Calculated properties

## ScInBN3 (space group P3m1)
PBEsol results
m_h* (harmonic average over directions): 0.641 m_e

## orthorhombic KCuHgI₄ (space group P222, orthorhombic)
optB88-vdW+U results
remark: doubtful
m_h* (harmonic average over directions): 1.013 m_e

## tetragonal Rb₃NbO₈ (space group I4̄2m, tetragonal)
r2SCAN results
remark: doubtful
m_h* (harmonic average over directions): 4.788 m_e

## rhombohedral MnZrO₃ (space group R3c, rhombohedral), biaxially strained by -1% in the (0001) plane
r2SCAN results
remark: doubtful
m_h* (harmonic average over directions): 5.889 m_e

## Sr2TiSnO6 (space group Fm-3m)
rVV10 results
remark: doubtful
m_h* (harmonic average over directions): 1.105 m_e

## SnSi4C5 (space group I-4m2)
PBE results
remark: doubtful
m_h* (harmonic average over directions): 0.525 m_e

## trigonal InGa₂N₃ (space group P3m1, trigonal), (0001) in-plane biaxial strain of +3%, no out-of-plane cell relaxation
PBEsol results
remark: doubtful: the gap is so narrow that the bands may be inverted
m_h* (harmonic average over directions): 0.212 m_e

## tetragonal ScTaO₄ (space group I4₁/a, tetragonal)
r2SCAN results
m_h* (harmonic average over directions): 1.758 m_e

## B3Al3P5As (space group Pmm2)
WC results
m_h* (harmonic average over directions): 0.309 m_e

## tetragonal CdCl₂ (space group P4₂/mnm, tetragonal)
r2SCAN results
m_h* (harmonic average over directions): 1.708 m_e

## ordered InTe₀.₅Se₀.₃₇₅S₀.₁₂₅, nanosheet, biaxial in-plane strain ε = +3%
PBE results
m_h* (harmonic average over directions): 1.728 m_e
ΔE vs. the undeformed cell: 11.09 meV/atom
mean normal membrane stress (tension positive): 1.493 N/m

## trigonal In₅ScN₆ (space group P31m, trigonal), at the lattice parameters of In₅AlN₆
LDA results
m_h* (harmonic average over directions): 0.381 m_e

## orthorhombic ordered Mg₀.₈Cd₀.₂O (space group Immm, orthorhombic), at p = 2 GPa
PBEsol results
m_h* (harmonic average over directions): 1.748 m_e

## monoclinic YLuSi₂O₇ (space group C2, monoclinic), [001] axis strained uniaxially by +1%
PBE results
m_h* (harmonic average over directions): 2.671 m_e
ΔE vs. the undeformed cell: 0.515 meV/atom
tension-positive uniaxial stress: 1.263 GPa

## normal spinel MgGa₂O₄, biaxially strained by +1% in the (001) plane
PBE results
remark: doubtful
m_h* (harmonic average over directions): 1.472 m_e

## gamma-CuI (space group F-43m), +1% biaxial strain in the (111) plane
rSCAN results
m_h* (harmonic average over directions): 0.511 m_e
experiment: unstrained CuI (F-43m): hole mass = 1.4 m_e (from emission band temperature shift, exciton-electron collision emission)

## AgBP₂S₆, nanosheet, biaxial in-plane strain ε = +1.5%
PBEsol results
m_h* (harmonic average over directions): 0.923 m_e

## trigonal ordered Cd₀.₅Hg₀.₂₅Zn₀.₂₅S (space group P3m1, trigonal), ordered, space group P3m1, 30% unlike pairs
GLLB-SC results
m_h* (harmonic average over directions): 0.390 m_e

## trigonal Sc₂Ge₂S₅ (space group P3̄m1, trigonal)
PBE results
m_h* (harmonic average over directions): 0.530 m_e

## tetragonal Ga₆P₅As (space group P4̄m2, tetragonal), [100] axis strained uniaxially by +1%
PBEsol results
m_h* (harmonic average over directions): 0.186 m_e
ΔE vs. the undeformed cell: 0.773 meV/atom
tension-positive uniaxial stress: 1.309 GPa

## monoclinic MgZn₃Cd₂O₆ (space group Cm, monoclinic), biaxially strained by -1% in the (100) plane
PBE results
m_h* (harmonic average over directions): 0.411 m_e
ΔE vs. the undeformed cell: 1.236 meV/atom
average in-plane normal stress (+ tensile, − compressive): -1.332 GPa

## O3-NaCoO₂, at p = 5 GPa
LDA (VWN) results
m_h* (harmonic average over directions): 3.410 m_e

## monoclinic ordered W₀.₅Mo₀.₅SSe (space group Cm, monoclinic), [001] axis strained uniaxially by +2.4%
GFN1-xTB (tight binding) results
m_h* (harmonic average over directions): 0.862 m_e
ΔE vs. the undeformed cell: 4.773 meV/atom
tension-positive uniaxial stress: 3.440 GPa

## cubic perovskite YAlO3 (space group Pm-3m)
r2SCAN results
m_h* (harmonic average over directions): 0.766 m_e

## orthorhombic ordered Al₀.₅Ga₀.₅As₀.₅P₀.₅ (space group Pmm2, orthorhombic), (010) in-plane biaxial strain of +2.4%, no out-of-plane cell relaxation
PBE results
m_h* (harmonic average over directions): 0.184 m_e
ΔE vs. the undeformed cell: 13.04 meV/atom
average in-plane normal stress (+ tensile, − compressive): 3.819 GPa

## elpasolite Cs₂AgSbCl₆, biaxially strained by +2% in the (110) plane
PBEsol results
m_h* (harmonic average over directions): 0.366 m_e
ΔE vs. the undeformed cell: 2.783 meV/atom
average in-plane normal stress (+ tensile, − compressive): 0.791 GPa

## orthorhombic NaAgCl₂ (space group Amm2, orthorhombic)
PBE+D4 results
m_h* (harmonic average over directions): 1.505 m_e

## rhombohedral HgSnS₂ (space group R3m, rhombohedral)
optB86b-vdW+U results
remark: doubtful
m_h* (harmonic average over directions): 0.710 m_e

## tetragonal PbTi₂SnO₆ (space group P4mm, tetragonal)
WC results
m_h* (harmonic average over directions): 0.455 m_e

## BaPbZr2O6 (space group I4mm)
PBEsol results
remark: doubtful
m_h* (harmonic average over directions): 1.108 m_e

## MgSc2Si2O8 (space group P-3c1)
PBE results
remark: doubtful
m_h* (harmonic average over directions): 6.401 m_e

## In4AlP5 (space group R3m), +1% uniaxial strain along [0001]
vdW-DF-cx results
m_h* (harmonic average over directions): 0.187 m_e